Computed values

According to rev-vdW-DF2, the reaction CH3CH2CH2CH* → CH3CH2CH2C* + H* on Si-terminated C54-TiSi2(111) (remark: not checked against measurements) has a ΔE_r (each adsorbed species calculated separately) of 0.08 eV.
At the rev-vdW-DF2//r2SCAN+rVV10 level, the reaction O-H* + Ru(dmpd)2 → O-Ru(dmpd)* + Hdmpd (Ru(dmpd)2 = bis(2,4-dimethylpentadienyl)ruthenium) on β-Si3N4(0001) with surface group densities of 6.0 nm⁻² (OH) and 6.0 nm⁻² (NH) (1.50 nm² periodic slab model) (remark: not checked against measurements; the slab has a lower form) shows a reaction energy to the adsorbed products, relative to the separated reactants of -0.21 eV, a reaction energy to the fully separated products, referenced to the separated reactants of 1.01 eV, a reaction energy from the separated reactants to the separated products, with the surface annealed of 0.87 eV and a reaction energy for desorption of the gaseous product of 1.22 eV.
At the r2SCAN+rVV10 level, the reaction Mo(cht)(CO)3 → Mo(cht)(CO)3* (between the inhibitors; Mo(cht)(CO)3 = tricarbonyl(cycloheptatriene)molybdenum) at a full inhibitor layer of trimethoxy(propyl)silane (bound by Si(nPr)(OMe)3 → SiC5H13O2* + CH2O* + ½ H2; 2.0 per nm²) on bare Mo(110) (1.54 nm² cell) (remark: not checked against measurements; the inhibitors move aside, over an unknown barrier) shows a reaction energy to the adsorbed products, relative to the separated reactants of -2.66 eV.
At the optB88-vdW//r2SCAN+rVV10 level, the reaction O-H* + MoO2Br2 → O-MoO2Br* + HBr on OH-terminated amorphous HfO2 (6.7 OH nm⁻²) (1.19 nm² periodic slab model) (remark: not checked against measurements; one patch of a glass that a learned potential made) shows a reaction energy to the adsorbed products, relative to the separated reactants of -1.26 eV, a reaction energy to the fully separated products, referenced to the separated reactants of -0.99 eV and a reaction energy for desorption of the gaseous product of 0.28 eV.
According to RPBE//rev-vdW-DF2, the reaction cyclo[CH2CH2CH2CH2CH2]* → cyclo[CH2CH2CH2CH2CH]* + H* on Al-terminated θ-CuAl2(001) (remark: not checked against measurements) has a ΔE_r (each adsorbed species calculated separately) of 0.40 eV.
According to r2SCAN+rVV10//rev-vdW-DF2, the Langmuir–Hinshelwood step N2H4* + Cl* → NH2NH* + HCl* on the (0001) surface of Ru precovered with 6.9 Cl per nm² (periodic surface cell of 1.02 square nanometres) (remark: not checked against measurements; an adsorbed state may be short-lived) has a ΔE_r (each adsorbed species calculated separately) of 1.27 eV.
At the r2SCAN+rVV10//rev-vdW-DF2 level, the elementary step SiFI2* + * → SiI2* + F* on Mo3Si(110) with Si termination (remark: not checked against measurements) shows a ΔE_r (each adsorbed species calculated separately) of 0.53 eV.
At the rev-vdW-DF2//r2SCAN+rVV10 level, the reaction SiH2* → SiH* + H* (decomposition of an adsorbed fragment; the group's H moves to a surface Si atom that is bonded to its site) bridging neighbouring atoms of two dimers in one row (Si and Si) on otherwise clean Si (001)-2×1 surface with +1.5% in-plane lattice strain (2.44 nm² simulation cell) (remark: not checked against measurements; a bare dimer is flat rather than buckled in some state; a state with two lone dangling bonds may have a lower, spin-polarized form; on this stretched face a flat dimer may be lower) shows an energy of reaction of 0.13 eV.
At the RPBE//rev-vdW-DF2 level, the dissociation of adsorbed CH3CNHC into adsorbed CH3CNC and H on Rh(111) (remark: not checked against measurements) shows a ΔE_r (each adsorbed species calculated separately) of 0.12 eV.
At the r2SCAN+rVV10//rev-vdW-DF2 level, the reaction Ti(CH3CH(CH3)O)3(NH2)* → Ti(CH3CH(CH3)O)2(NH2)* + CH3CH(CH3)O* on N/Ti-terminated TiN(100) (remark: this method puts whole depositions too far uphill) shows a ΔE_r (each adsorbed species calculated separately) of 1.42 eV.
At the r2SCAN+rVV10//rev-vdW-DF2 level, the reaction Ru(CH3C(O)CC(CH3)O)(acac)2* → Ru(acac)2* + CH3C(O)CC(CH3)O* on Ru/Si-terminated CsCl-type RuSi(110) (acac: acetylacetonate) (remark: this method puts whole depositions too far uphill) shows a ΔE_r (each adsorbed species calculated separately) of -0.25 eV.
According to r2SCAN+rVV10, the reaction Al-O + HF → Al-F + H-O of one molecule with one Al-O bond in amorphous phase of Zr2Al2O7 (one reaction site chosen for a low transition state: 1.75 Å bond, attacked Al 4-fold coordinated by O, leaving O linked to 2 Al and 1 Zr, making angles of 108° and 112° with the bond) (remark: this method missed its lab check on reaction energies; a learned potential made the glass; other bonds change too; the search is unsure in glasses with a metal; the molecule falls apart with no barrier; the attacked bond doesn't fully break) has a reaction energy ΔE referenced to the isolated molecule and the bare glass, negative if favorable of -1.06 eV.